Q: What does r²SCAN+rVV10 give for Pr2O2IBr (P4mm)?
A: The electron effective mass in the ab plane is 1.2 m0 and the electron effective mass along the c axis is 0.87 m0.